{"compound": "Sb4N6Se", "space_group": "Pnnm", "method": "HSE", "Debye temperature (elastic) [K]": 244.1}
{"compound": "K2BaTa2O7", "space_group": "#139", "method": "LDA", "Debye temperature (elastic) [K]": 421.6}
{"compound": "CdZn5S5Se", "space_group": "#156", "method": "GGA-PBEsol", "Debye temperature (elastic) [K]": 305.0}
{"compound": "RuIn2", "space_group": "#123", "method": "GGA-PBEsol", "Debye temperature (elastic) [K]": 317.7}
{"compound": "γ-lead tetragermanate", "method": "HSE", "Debye temperature (elastic) [K]": 417.8}
{"compound": "ordered CdS0.5Se0.5", "space_group": "#156", "method": "GGA-PBEsol", "Debye temperature (elastic) [K]": 195.8}
{"compound": "CrRuFeAl", "space_group": "#216", "method": "GGA-PBEsol", "Debye temperature (elastic) [K]": 551.0}
{"compound": "Ta3PdAu2Zn6", "space_group": "Cmmm", "method": "GGA-PBEsol", "Debye temperature (elastic) [K]": 281.5}
{"compound": "Ga2AlP3", "space_group": "#21", "method": "PET-OMat-S (machine-learned potential)", "Debye temperature (elastic) [K]": 452.6}
{"compound": "L10 NbIr", "method": "GGA-PBEsol", "Debye temperature (elastic) [K]": 370.8}
{"compound": "ordered Si0.5Sn0.5", "space_group": "#156", "method": "LDA", "Debye temperature (elastic) [K]": 337.0}
{"compound": "Hf5C4O", "space_group": "Immm", "method": "GGA-PBEsol", "Debye temperature (elastic) [K]": 532.6}